According to DFT-r2SCAN, Al2SrSiO3N2 (space group P2_12_12_1, No. 19) has a shear modulus μ of 69 GPa and a modulus of elasticity in tension of 176 GPa.